Calculated properties

1. 4H-silicon carbide (P6$_3$mc, No. 186), Cl$_{\mathrm{C}}$–Ti$_{\mathrm{Si}}$ center, 4H polytype, charge +2, spin 1/2, on the quasi-cubic site of C and the quasi-cubic site of Si, about Cs symmetry, nucleus: Si with 3 C at 1.82 to 1.83 Å and 1 Cl at 2.28 Å, 3.9 Å from the atom with the most spin, mean of 2 alike: HSE06 Voronoi spin population of the atom 0.007 electrons, local s-channel spin population (PAW-sphere projection) 0.001 electrons, N$_p$↑ − N$_p$↓ in the atom's PAW sphere 0.002 electrons, d-orbital spin population in the atom's PAW sphere 0.001 electrons
2. hafnia (Pca2$_1$, No. 29), Sc$_{\mathrm{Hf}}$–Si$_{\mathrm{Hf}}$ center, charge 0, spin 1/2, about C1 symmetry, nucleus: Hf with 7 O at 2.05 to 2.37 Å, 3.57 Å from the atom with the most spin: HSE06 (remark: a lower, rearranged state exists; the electron may be partly the host's own) Voronoi spin population of the atom -0.001 electrons, d-orbital spin population in the atom's PAW sphere -0.001 electrons